DFT results

α-cristobalite SiO₂(101) surface with 4.9 single silanol groups per nm², band of the symmetric C-H stretch of CH3 bonded to Si (3 modes per cell) at the reacting site before the step O-SiMe3* + SiH2(NEt2)2 → O-SiH2(NEt2)* + SiMe3(NEt2) (earlier: SiMe3(NMe2) binds at O-H and loses NMe2 as HNMe2), cell covering 1.6 square nanometres by rev-vdW-DF2 → mean length of the stretching bonds 1.103 Å